Sn₆SiO₈ (space group P6₃mc, No. 186), +1% [0001] uniaxial strain by DFT-PBE -> strain-induced change in total energy 0.235 meV atom⁻¹, axial stress under uniaxial loading (tensile positive) 0.597 GPa
SiO₂ (silicon dioxide) (space group P6₂22, No. 180), -0.75% [0001] uniaxial strain by non-SCC DFTB (tight binding) -> strain-induced change in total energy 0.225 meV atom⁻¹, axial stress under uniaxial loading (tensile positive) -0.723 GPa
ordered Sn₀.₅Ge₀.₅N (space group Ima2, No. 46), -0.75% (001) biaxial strain by PET-OMAD-S (machine-learned potential) -> strain-induced change in total energy 1.165 meV atom⁻¹, mean in-plane stress σ∥ (positive = tensile) -1.823 GPa
Zn₂Hg₄Se₃Te₃ (space group Pm, No. 6), +2% (100) biaxial strain by DFT-PBEsol -> strain-induced change in total energy 4.909 meV atom⁻¹, mean in-plane stress σ∥ (positive = tensile) 1.387 GPa
AgBP2S6, sheet, +1.5% biaxial strain in its plane by MACE-MPA-0 (machine-learned potential) -> strain-induced change in total energy 3.180 meV atom⁻¹, mean in-plane stress (σxx + σyy)/2 (negative in compression) 0.984 N/m
MgSnO₃ (magnesium metastannate) (space group R3m, No. 160), +1% (0001) biaxial strain by optB88-vdW -> strain-induced change in total energy 2.799 meV atom⁻¹, mean in-plane stress σ∥ (positive = tensile) 3.166 GPa
HfSn3Se8 (space group I-42m), -1.5% biaxial strain in the (001) plane by PET-OMAD-S (machine-learned potential) -> strain-induced change in total energy 3.738 meV atom⁻¹, mean in-plane stress σ∥ (positive = tensile) -1.683 GPa
AlIn₃Cu₄O₈ (space group P2/m, No. 10), +1% [001] uniaxial strain by DFT-PBEsol -> strain-induced change in total energy 0.915 meV atom⁻¹, axial stress under uniaxial loading (tensile positive) 2.404 GPa
SnSi2O6 (space group C2), +1% uniaxial strain along [100] by DFT-PBE -> strain-induced change in total energy 0.090 meV atom⁻¹, axial stress under uniaxial loading (tensile positive) 0.412 GPa
rutile SnO2 (space group P42/mnm), -1% uniaxial strain along [001] by DFT (LDA) -> strain-induced change in total energy 1.229 meV atom⁻¹, axial stress under uniaxial loading (tensile positive) -3.378 GPa
ZnIn2Se4 (space group I-4), +2% biaxial strain in the (001) plane by DFT-PBE -> strain-induced change in total energy 2.980 meV atom⁻¹, mean in-plane stress σ∥ (positive = tensile) 0.822 GPa
cuprite copper(I) oxide, +2.4% (111) biaxial strain by PW91 -> strain-induced change in total energy 2.376 meV atom⁻¹, mean in-plane stress σ∥ (positive = tensile) 1.411 GPa